According to r2SCAN+rVV10, a surface Pt atom (bonded to 9 Pt, and to Ru of the adsorbate; 0.1 Å above the adsorbate-free surface's top heavy atom; one of 2 alike) beside the adsorbed product of the step RuCp2 → Ru(C5H5)* + C5H5* on bare Pt(111) slab (coverage 0.94 × 10¹⁴ cm⁻²) (remark: the program warned about the relaxation's electronic state; the product may have lower forms) has a shortest Pt–Pt bond length of 2.73 Å, a longest Pt–Pt bond of 2.90 Å and a Pt(surface)-Ru(adsorbate) bond distance of 2.92 Å.